First-principles data

Formula & Case & Functional & Remark & Energy as a hydroxyl beside two trapped electrons less that as a hydride (charge -1) [eV] \\
\hline
H at an interstitial site in amorphous In-Hf-Zn oxide (In:Hf:Zn = 3:1:2 at. ratio) & site average & r²SCAN & a learned potential made the glass; not checked against measurements; some of its traps are shallow in r2SCAN, and may ionise in a larger cell & -0.24 \\